DFT results

Task: estimate the r²SCAN on HSE06 geometries result for a boron dopant on a carbon site adjacent to a chlorine dopant on a carbon site in 4H-silicon carbide (4H polytype, charge -1, spin 1/2, on the hexagonal site of C and the quasi-cubic site of C, about C1 symmetry, nucleus: Si with 4 C at 1.88 to 1.90 Å and 1 Si at 2.65 Å, 2.65 Å from the atom with the most spin) (remark: rough, as it's sensitive to the k-mesh; the isotropic part lacks core polarization).
Answer: Fermi-contact hyperfine coupling a for silicon-29 -25.7 MHz and ²⁹Si anisotropic hyperfine parameter b (with A∥ = a + 2b) -0.99 MHz

Q: What does r²SCAN on HSE06 geometries give for Se on Si's site next to Zn on Si's site in diamond cubic Si (Fd-3m) (charge +1, spin 1/2, about Cs symmetry, nucleus: Si with 1 Zn at 2.33 Å and 3 Si at 2.33 to 2.34 Å, 4.0 Å from the atom with the most spin) (remark: probably depends on the cell's size; rough, as it's sensitive to the k-mesh; the isotropic part lacks core polarization)?
A: The Fermi-contact hyperfine coupling a for silicon-29 is 6.24 MHz and the ²⁹Si anisotropic hyperfine parameter b (with A∥ = a + 2b) is -1.32 MHz.

Q: What does HSE06 give for a manganese dopant on a hafnium site in HfSiO₄ (hafnium orthosilicate) (I4₁/amd) (charge +1, spin 2, about Cs symmetry, nucleus: Si with 4 O at 1.57 to 1.66 Å, 3.52 Å from the atom with the most spin) (remark: the ground state is unsure; the isotropic part lacks core polarization)?
A: The Fermi-contact hyperfine coupling a for silicon-29 is 7.35 MHz and the ²⁹Si anisotropic hyperfine parameter b (with A∥ = a + 2b) is -0.25 MHz.

Q: What does PBEsol on HSE06 geometries give for a phosphorus dopant on a silicon site adjacent to a zirconium dopant on a silicon site in quartz (silicon dioxide) (P3₂21) (charge 0, spin 1/2, about C1 symmetry, nucleus: Si with 4 O at 1.61 to 1.63 Å, 3.02 Å from the atom with the most spin) (remark: this charge is never the stable one; the isotropic part lacks core polarization)?
A: The Fermi-contact hyperfine coupling a for silicon-29 is -34.5 MHz and the ²⁹Si anisotropic hyperfine parameter b (with A∥ = a + 2b) is -2.93 MHz.

Q: What does HSE06 give for a niobium dopant on a silicon site in zinc-blende Si₀.₅Ge₀.₅ (an ordered alloy, charge 0, spin 1/2, about D2d symmetry, nucleus: Si with 4 Ge at 2.40 Å, 3.95 Å from the atom with the most spin, mean of 4 alike) (remark: the isotropic part lacks core polarization)?
A: The Fermi-contact hyperfine coupling a for silicon-29 is -1.58 MHz and the ²⁹Si anisotropic hyperfine parameter b (with A∥ = a + 2b) is 0.33 MHz.

Q: What does r²SCAN on HSE06 geometries give for a boron dopant on a silicon site adjacent to a magnesium dopant on a silicon site in beta-silicon nitride (P6₃/m) (charge -2, spin 1/2, about Cs symmetry, nucleus: Si with 4 N at 1.73 to 1.77 Å, 3.19 Å from the atom with the most spin, mean of 2 alike) (remark: the isotropic part lacks core polarization)?
A: The Fermi-contact hyperfine coupling a for silicon-29 is 3.46 MHz and the ²⁹Si anisotropic hyperfine parameter b (with A∥ = a + 2b) is -0.67 MHz.